DFT results

r2SCAN+U+rVV10 gives C14H28CoN2O12 (P-1) an electrons per atom (filled shells, N 2p) of 3.6, a band centre from the valence band top (filled shells, N 2p) of -4.82 eV, an electrons per atom (filled shells, H 1s) of 0.5, a band centre from the valence band top (filled shells, H 1s) of -6.59 eV, an electrons per atom (filled shells, Co 3d) of 7.2 and a band centre from the valence band top (filled shells, Co 3d) of -2.08 eV.
r2SCAN meta-GGA gives La2RhPd3In2 (P3m1) an electrons per atom (filled shells, Pd 4d) of 9.3, a band centre from the Fermi level (filled shells, Pd 4d) of -3.11 eV, an electrons per atom (filled shells, In 5s) of 1.2, a band centre from the Fermi level (filled shells, In 5s) of -5.99 eV, an electrons per atom (filled shells, In 5p) of 2.0 and a band centre from the Fermi level (filled shells, In 5p) of -2.66 eV.
r2SCAN meta-GGA gives Ti2MoIn (P4/mmm) an electrons per atom (filled shells, Ti 3d) of 2.8, a band centre from the Fermi level (filled shells, Ti 3d) of -1.54 eV, an electrons per atom (filled shells, Mo 4d) of 5.4, a band centre from the Fermi level (filled shells, Mo 4d) of -1.82 eV, an electrons per atom (filled shells, In 5s) of 1.1 and a band centre from the Fermi level (filled shells, In 5s) of -6.13 eV.
r2SCAN+rVV10 gives CsTl2Br2Cl (I4/mmm) an electrons per atom (filled shells, Cs 5p) of 6.0, a band centre from the valence band top (filled shells, Cs 5p) of -7.10 eV, an electrons per atom (filled shells, Tl 6s) of 1.9, a band centre from the valence band top (filled shells, Tl 6s) of -3.72 eV, an electrons per atom (filled shells, Tl 6p) of 0.8 and an electrons per atom (filled shells, Br 4p) of 5.4.